{"formula": "model Cu native oxide (Cu2O(100), [μ-OH] = 5.6 nm⁻²) vs. a-SiO2 ([OH] = 4.1 nm⁻²)", "case": "initial uptake of dicarbonyl(cyclopentadienyl)cobalt with no inhibitor, precursor at 10 Pa", "xc": "transition-state theory on HSE06-D3(BJ)//r²SCAN+rVV10 (no better than guessing on published processes)", "remark": "r2SCAN+rVV10 missed its lab check on sticking probabilities; first steps on ideal surfaces, not a film's selectivity; one patch of a glass that a learned potential made; the slab has a lower form; this approach missed its lab check on selectivity; uptake on SiO2 may be too low; uptake on oxidised Cu may be too low", "orders of magnitude in uptake-rate ratio, oxidized Cu over SiO2, at 150 °C": 6.3, "orders of magnitude in uptake-rate ratio, oxidized Cu over SiO2, at 250 °C": 5.0}